r2SCAN+rVV10 predicts that germanium substituting for molybdenum in ε-MoO₃ (1/8 substitution) has a M_tot per cell of 2 μ_B and a maximum spin magnetic moment on a single atom of 1.127 μ_B. mTASK predicts that V substituting for Ti in TiSe2O6 (space group R3) (1 in 4) has a M_tot per cell of 1 μ_B and a maximum spin magnetic moment on a single atom of 1.164 μ_B.